When monoclinic SrTe₂ [C2/c] is calculated with hybrid DFT (HSE06), the calculated energy gap is 0.8 eV.
We ran EV93 on monoclinic Ba₄PI₅ [C2/m] and found that its calculated energy gap is 2.1 eV.
We ran hybrid DFT (HSE06) on Al4GeHfO10 [Amm2] (at 10 GPa) and found that its calculated energy gap is 6.2 eV.
We ran hybrid DFT (HSE06) on InGa2AlAs4 [Amm2] and found that its calculated energy gap is 1.1 eV.